Simulation summary

Mn replacing Sc at the Σ3 (112) symmetric tilt boundary about [1-10] in Cu3Au-type Al3Sc, solute swapped for a Sc atom 0.9 Å from the plane of the boundary, one per 1.64 nm² of boundary area by DFT-r2SCAN (remark: not checked against measurements) => solute segregation energy, referenced to a substitutional site in bulk Al3Sc (negative values favour segregation) -0.29 eV